DFT results

Task: estimate the r²SCAN result for triclinic In₂(BF₄)F (P1̄).
Answer: calculated density 3.92 g/cm^3, ΔE vs. competing phases 18 meV per atom and E_coh per atom 4.42 eV per atom

Task: estimate the r²SCAN result for trigonal AlAsO₄ (P3₁21).
Answer: calculated density 3.34 g/cm^3, ΔE vs. competing phases -91 meV per atom and E_coh per atom 5.15 eV per atom
Measurements on AlAsO4 (P3121) find a density of 3.25 g/cm³.

Q: What does GGA-PBE give for tetragonal KAg₂NbS₄ (I4̄2m)?
A: The calculated density is 3.79 g/cm^3, the ΔE vs. competing phases is 64 meV per atom and the E_coh per atom is 3.85 eV per atom.

Task: estimate the r2SCAN+rVV10 result for hexagonal InMo₃Se₃ (P6₃/m).
Answer: calculated density 6.92 g/cm^3, ΔE vs. competing phases 6 meV per atom and E_coh per atom 4.61 eV per atom

Q: What does r2SCAN+rVV10 give for BiSCl (P3m1)?
A: The calculated density is 5.45 g/cm^3, the ΔE vs. competing phases is 54 meV per atom and the E_coh per atom is 3.09 eV per atom.
As measured, BiSCl (Pnma) has a density of 6.04 g/cm³ (298 K, X-ray).

Q: What does r2SCAN+rVV10 give for tetragonal LuTe₃ (P4/nmm)?
A: The calculated density is 7.68 g/cm^3, the ΔE vs. competing phases is 38 meV per atom, the E_coh per atom is 3.96 eV per atom and the DOS(EF) is 0.20 per eV per atom.

Task: estimate the r²SCAN result for cubic Mg₂Pd₆B (Fm3̄m).
Answer: calculated density 8.87 g/cm^3, ΔE vs. competing phases -114 meV per atom, E_coh per atom 4.40 eV per atom and DOS(EF) 0.25 per eV per atom

Q: What does r2SCAN+rVV10 give for monoclinic BiBr₃ (P2₁/c)?
A: The calculated density is 5.94 g/cm^3, the ΔE vs. competing phases is 15 meV per atom and the E_coh per atom is 2.55 eV per atom.
As measured, it has a density of 5720 kg/m³ (298 K) and a cohesive energy of 1.96 eV per atom (heats of formation).